DFT results

crystal & space group & case & theory & remark & result \\
\hline
monoclinic HfO₂ & P2₁/c & Hf vacancy defect (VHf), charge -3, spin 1/2, about C1 symmetry, nucleus: O with 2 Hf at 1.91 to 1.95 Å, 2.85 Å from the atom with the most spin & DD-PBE0 on HSE06 geometries & this charge is never the stable one & isotropic ¹⁷O hyperfine coupling a -3.91 MHz; axial ¹⁷O hyperfine coupling b (A∥ = a + 2b) -2.72 MHz; quadrupole coupling eQVzz/h of ¹⁷O 1.37 MHz; net spin on the atom (in its Voronoi cell) 0.013 electrons \\
α-quartz SiO₂ & P3₂21 & Ga on the Si site paired with interstitial H (Ga_{Si}–Hᵢ), charge -1, spin 1/2, about C1 symmetry, nucleus: O with 1 Si at 1.59 Å, 1 H at 1.66 Å and 1 Ga at 1.93 Å, 1.93 Å from the atom with the most spin & r2SCAN on HSE06 geometries & this charge is never the stable one; in a test radical the isotropic part was over 25% off the all-electron value & isotropic ¹⁷O hyperfine coupling a -77.3 MHz; axial ¹⁷O hyperfine coupling b (A∥ = a + 2b) -12.9 MHz \\
InGaZnO4 & P2/m & Li on Zn's site next to interstitial H, Ga and Zn ordered in rows, charge +1, spin 1/2, about C1 symmetry, nucleus: O with 2 Ga at 1.91 to 2.11 Å and 2 Zn at 1.97 to 2.02 Å, 2.65 Å from the atom with the most spin & PBEsol on HSE06 geometries & - & isotropic ¹⁷O hyperfine coupling a -0.92 MHz; axial ¹⁷O hyperfine coupling b (A∥ = a + 2b) -8.38 MHz; quadrupole coupling eQVzz/h of ¹⁷O -1.97 MHz; net spin on the atom (in its Voronoi cell) 0.049 electrons \\
alpha-Al₂O₃ & R-3c & interstitial Cu (Cuᵢ), charge +2, spin 1/2, about Ci symmetry, nucleus: O with 4 Al at 1.91 to 2.07 Å and 1 Cu at 1.93 Å, 1.93 Å from the atom with the most spin, mean of 4 alike & PBEsol on HSE06 geometries & - & isotropic ¹⁷O hyperfine coupling a -27.3 MHz; axial ¹⁷O hyperfine coupling b (A∥ = a + 2b) -17.3 MHz; quadrupole coupling eQVzz/h of ¹⁷O 2.45 MHz; net spin on the atom (in its Voronoi cell) 0.098 electrons \\
HfZrO₄ & Pc & O vacancy defect paired with interstitial H (Vac_{O}–Hᵢ), polar orthorhombic phase, Hf and Zr in alternate (001) planes, charge -2, spin 1/2, on the O site with 1 Hf and 2 Zr at a mean 2.11 Å, about C1 symmetry, nucleus: O with 1 Hf at 2.09 Å and 2 Zr at 2.10 to 2.13 Å, 3.59 Å from the atom with the most spin & r2SCAN on HSE06 geometries & in a test radical the isotropic part was over 25% off the all-electron value & isotropic ¹⁷O hyperfine coupling a -7.85 MHz; axial ¹⁷O hyperfine coupling b (A∥ = a + 2b) -3.87 MHz \\